Q: What does HSE06 give for Vac_Rh (q = 0) (site 3 of 3) in V3Rh5 (Amm2, no. 38) (supercell size: 32 atoms, chemical potential limit: Rh-rich) (remark: doubtful: it includes the strain energy of another functional's geometry)?
A: The formation energy is 3.07 eV.

Task: estimate the r2SCAN result for Ru2B3 (P6_3/mmc, no. 194).
Answer: density of states within about 0.4 eV of the Fermi level 0.189 states/eV per atom